First-principles data

Within DFT-HSE06, In<sub>2</sub>GaAl<sub>2</sub>P<sub>5</sub> in I-4m2, No. 119 is found to have a computed energy gap of 2.20 eV.
Rb<sub>3</sub>P<sub>7</sub> in P4<sub>1</sub>, No. 76 was studied in DD-r2SCANH with spin-orbit coupling, where its computed energy gap equals 3.94 eV.
Cs<sub>2</sub>SrCl<sub>4</sub> in I4/mmm, No. 139 was studied in r2SCAN0, where its computed energy gap equals 7.26 eV.
Within DFT-HSE06, VIOF<sub>6</sub> in P-1, No. 2 is found to have a computed energy gap of 3.29 eV.